First-principles data

Mg3V2O8 in Cmce, at 600 K by DFT-r2SCAN → a-axis lattice thermal conductivity 4.8 W/mK, κph ∥ b 4.4 W/mK, κph ∥ c 5.2 W/mK
SrCa2SbN in P4/mmm, at 300 K by DFT-r2SCAN → κL 4.3 W/mK, isotopically pure lattice thermal conductivity 4.3 W/mK, lattice thermal conductivity including grain-boundary scattering (100 nm grains) 3.4 W/mK, phonon thermal diffusivity Dph 2.7 mm²/s, CV/V 1.56 MJ/(m³ K), mode-heat-capacity-weighted average anharmonic linewidth as a percentage of frequency 2.4